First-principles data

Cd2UO5 [C2/c, #15], temperature: 300, mass of: Cd, mass: 40.1 by Boltzmann equation in r²SCAN, with Cd's mass set to 40.1 → share of the lattice thermal conductivity that is tunnelling between modes at 300 K by the Boltzmann equation in r2SCAN, with one element's mass changed 29.56 %, share of the heat-carrying phonons' scattering that is by four-phonon collisions at 300 K by the Boltzmann equation in r2SCAN, with one element's mass changed 21.9 %, free path beyond which half of the heat is carried at 300 K by the Boltzmann equation in r2SCAN, with one element's mass changed 4.6 nm, lattice thermal conductivity along a at 300 K by the Boltzmann equation in r2SCAN, with one element's mass changed 2.29 W/(m K), lattice thermal conductivity along b at 300 K by the Boltzmann equation in r2SCAN, with one element's mass changed 1.66 W/(m K), lattice thermal conductivity along c at 300 K by the Boltzmann equation in r2SCAN, with one element's mass changed 1.56 W/(m K)
CsCu4Se3 [P4/mmm, #123] by r²SCAN → shear modulus 16 GPa, Young's modulus 44 GPa
YNiC2 [Amm2, #38] by r²SCAN with the coupling to phonons → Sommerfeld coefficient γ in r2SCAN, with any correction for spin-orbit coupling 3.81 mJ/(mol K²)
Zr3Ni4Si4 [Immm] by r²SCAN → phonon-limited resistivity at 300 K along the best direction in r2SCAN, with any correction for spin-orbit coupling 24.01 μΩ cm
CdInAlS4 [I-4, #82] by r²SCAN+rVV10 → lattice thermal conductivity in its best direction at 300 K by the Boltzmann equation in r2SCAN 6.69 W/(m K)
Y5BiP4 [R-3m, #166] by r²SCAN+rVV10 → net magnetic moment 0.00 μB per atom
Bi3O3S [R-3, #148], (10-14) surface by r²SCAN → surface energy 0.24 J/m²
Mg4Te3Se [P-4m2, #115], temperature: 300, mass of: Mg, mass: 112.4 by Boltzmann equation in r²SCAN, with Mg's mass set to 112.4 → mean lattice thermal conductivity at 300 K by the Boltzmann equation in r2SCAN, with one element's mass changed 6.84 W/(m K), lattice thermal conductivity in its best direction at 300 K by the Boltzmann equation in r2SCAN, with one element's mass changed 7.18 W/(m K), lattice thermal conductivity in its worst direction at 300 K by the Boltzmann equation in r2SCAN, with one element's mass changed 6.16 W/(m K), ratio of the best direction's lattice thermal conductivity to the worst's at 300 K by the Boltzmann equation in r2SCAN, with one element's mass changed 1.16, mean lattice thermal conductivity with one isotope of each element at 300 K by the Boltzmann equation in r2SCAN, with one element's mass changed 7.10 W/(m K), mean width of the phonons, as a share of their frequency, at 300 K by the Boltzmann equation in r2SCAN, with one element's mass changed 1.16 %
BaLaAlO4 [P2_12_12_1, #19] by HSE → calculated least direct gap 6.09 eV, calculated band gap with spin-orbit coupling 6.07 eV, density 5.86 g/cm³, energy above competing phases -2 meV/atom
Sc5SbTe4 [R-3m, #166] by vdW-DF3-opt2 → formation energy -1.19 eV per atom
LaSbS3 [P2_1/c, #14] by r²SCAN+rVV10 → formation energy -1.40 eV per atom
Y3Bi2Te [Immm] by r²SCAN+rVV10 → formation energy -1.31 eV per atom
CuPt-ordered Ga2AsP by r²SCAN+rVV10 → shear modulus 53 GPa, Young's modulus 130 GPa
HP-Bi2O3, (10-10) surface by r²SCAN → surface energy 0.40 J/m²
AgCuAl2S4 [I-42m] by HSE → calculated least direct gap 2.60 eV, density 3.68 g/cm³, energy above competing phases 38 meV/atom
Zr4RhAg [P4/mmm, #123] by r²SCAN → net magnetic moment 0.00 μB per atom
Ag2GeO3 [P2_12_12_1, #19] by HSE → calculated least direct gap 1.33 eV
Tl3RhF6 [Fm-3m] by HSE → calculated least direct gap 3.98 eV
K2Mg5Sn3 [I4/mmm, #139] by r²SCAN → mean absorption of a small sphere in water from 400 to 700 nm 8.0 μm² per μm³
NaHgBr3 [Pnma, #62] by r²SCAN+rVV10 → volume 30.4 Å³ per atom
Mg4Ag3 [I4/mmm, #139], (107) surface by r²SCAN → surface energy 0.90 J/m²
SrNi2P4 [Fddd, #70] by r²SCAN → net magnetic moment 0.00 μB per atom
NaPd3Si2 [Imm2, #44] by r²SCAN → net magnetic moment 0.00 μB per atom
Mo3Re2C [P4_132, #213], (100) surface by r²SCAN → work function 4.39 eV